Simulation summary

Calculations on an In atom (with a share of the trapped electrons; neighbours O at 2.06, 2.13, 2.15 and 2.45 Å; nearest metal Ga at 2.82 Å; 1.82 Å from the defect) at an O vacancy (charge 0; the missing O was bonded to 2 In and 2 Ga; nearest metals Ga at 1.5 Å, In at 1.8 Å, In at 2.2 Å, Ga at 2.5 Å and Ga at 3.7 Å) in amorphous In-Ga-O with In:Ga = 1:2 with LAK ΔSCF on r2SCAN geometries (remark: not checked against measurements; a learned potential made the glass) yield a core-level In 3d binding-energy shift (relative to its element's mean in the defect-free film) of -0.04 eV.

With r2SCAN+rVV10, we obtain for a palladium adatom on niobium (110) a distance to the nearest Nb atom (at the easiest hop's saddle) of 2.53 Å, a height above the clean surface's outermost atom (at the easiest hop's saddle) of 1.97 Å, a Bader charge (at the easiest hop's saddle) of -0.76 e and a magnitude of its Hirshfeld spin moment (at the easiest hop's saddle) of 0.00 μB.

Calculations on the reaction Ir(EtCp)(cod)* → Ir(EtCp)* + cod* on Ir(211) precovered with 1.1 (EtCp) per nm² (1.82 nm² cell, cod: 1,5-cyclooctadiene) with r2SCAN+rVV10//rev-vdW-DF2 (remark: the same calculation in rev-vdW-DF2 missed its lab check on clean surfaces' barriers; the layer rearranges into a higher form than its reference, and a lower one may exist; close to its periodic image, so may depend on the cell's size; the search may have missed a lower arrangement of the layer; the clean surface was searched harder than the layer; only an estimate, as no saddle converged) yield an energy of the transition state less that on the clean surface, both relative to the gas of 0.91 eV.

With DFT-r2SCAN, we obtain for an O atom (bonded to 1 In and 2 Ga; 3.99 Å from the defect) at an O vacancy (charge +2; the missing O was bonded to 1 In and 2 Ga; nearest metals In at 1.9 Å, Ga at 2.0 Å, Ga at 2.6 Å, Ga at 2.7 Å and In at 3.3 Å) in amorphous In-Ga-O with In:Ga = 1:5 (remark: not checked against measurements; a learned potential made the glass; includes a lasting rearrangement of the glass; without the cell's charged background, about 0.2 eV higher per unit of positive charge; with the core hole its sign may differ) an initial-state O 1s binding-energy shift (relative to its element's mean in the defect-free film) of -0.24 eV and an initial-state O 1s binding-energy shift (relative to the same atom without the defect) of 0.05 eV.

With DFT-r2SCAN, we obtain for a (1 1 0)-oriented surface of Ce1 O2 (Fm-3m, #225) (fluorite-type structure, 15.4 Å slab, relaxed in the 1×1 cell, cut between atomic planes 1.92 Å apart, with Ce and O outermost on both sides, for the outermost O atom) (remark: may depend on the slab's thickness) an outward displacement from the bulk site of -0.04 Å, a lateral displacement from the bulk site of 0.07 Å, a Bader charge of -1.16 e and a shortest O-Ce distance of 2.293 Å.

With PBEsol on HSE06 geometries, we obtain for the tantalum–silicon complex (TaHf–SiHf) in polar orthorhombic HfO2 (Pca21, #29) (charge -2, spin 1/2, about C1 symmetry, nucleus: Hf with 7 O at 2.01 to 2.38 Å, 3.36 Å from the atom with the most spin) (remark: the electron may be partly the host's own) a net spin on the atom (in its Voronoi cell) of 0.008 electrons.

With r2SCAN + Landauer transport, we obtain for Mn substituting for Sc at the Σ11 (113)[1-10] symmetric tilt grain boundary in L12 Al3Sc (1.81 solute atoms per nm²) (remark: this method missed its lab check on pure metals' clean boundaries; what a magnetic solute adds depends strongly on the functional; may not be converged) a specific resistance added to the clean boundary's of -0.060 fΩ m², a specific resistance of 1.68 fΩ m², a mean electron reflection probability of 49.0 % and a Landauer conductance per area of 0.2921 ×10¹⁵ S/m².

With harmonic transition-state theory on r2SCAN+rVV10//rev-vdW-DF2, we obtain for the reaction Si2Cl6* → 2 SiCl3* on Ni/Si-terminated NiSi(111) precovered with 1.9 dmap per nm² (1.54 nm² cell, dmap: 1-dimethylamino-2-propoxide) (remark: the same calculation in rev-vdW-DF2 missed its lab check on clean surfaces' barriers; the layer has a lower arrangement that the search missed; only an estimate, as no saddle converged; may be too fast, as any rise to the separated fragments isn't counted) a log10 of the forward rate constant in s⁻¹ (200 °C) of -3.7, a log10 of the forward rate constant in s⁻¹ (300 °C) of -0.6, a log10 of the forward rate constant in s⁻¹ (400 °C) of 1.6 and a log10 of the reaction probability per collision from the gas (300 °C, if the layer doesn't block it) of -13.0.

With TASK, we obtain for a near-interface V_Ga for SiO2 on polar-face Al0.25Ga0.75N (5.8 Å into the Al0.25Ga0.75N from interface 1, the metal face, (0001), of Al0.25Ga0.75N against SiO2, at a site bonded to 4 N) (remark: one site in one model; the defect moves or rebonds away from this site; not converged with the cell's size; a broken-symmetry spin state; the same calculation in HSE06 missed its lab check) an effective correlation energy U (charge +1) of -0.12 eV.

With PBEsol on rescaled r2SCAN geometries, we obtain for an isolated [0001] wire in vacuum, 0.84 nm in diameter, of Al3 Ni2 (P-3m1, #164) (20 atoms per repeat, as Al12Ni8) (remark: this method missed its lab check on elements' work functions) a work function of 4.51 eV.

With optB88-vdW//rev-vdW-DF2, we obtain for Cl transfer to the surface (SiH2Cl2* → SiH2Cl* + Cl*) on the Si-terminated NbSi2(10-12) slab with a preadsorbed F layer of 16.3 atoms nm⁻² (1.53 nm² cell) (remark: the same calculation in rev-vdW-DF2 missed its lab check on clean surfaces' barriers; the layer has a lower arrangement that the search missed; the barrier may be far too high, as the path may not begin at the reactant's lowest pose; the surface itself rearranges; counts from the reactant's rearranged layer; the top may be too high, as its layer is in a higher form than the reactant's; may include a further rebuilding of the surface; it binds differently on the clean surface) an energy of the transition state less that on the clean surface, both relative to the gas of 5.41 eV.

With DFT-PBEsol, we obtain for the band of the O-H stretch of hydrogen-bonded OH bonded to Si (the lower in wavenumber of 2 such; one mode per cell) at the reacting site after the step Hf-O-H* + GaMe3 → Hf-O-GaMe2* + CH4 (earlier: HfCl4 binds at O-H and loses Cl as HCl, then H2O replaces the grafted group's Cl with OH, releasing HCl (three times)) on α-cristobalite SiO2(101) surface with 4.9 single silanol groups per nm² (1.6 nm² cell) (remark: not checked against measurements; the product may have lower forms) an infrared intensity (per cell, field normal to the surface) of 460 km/mol.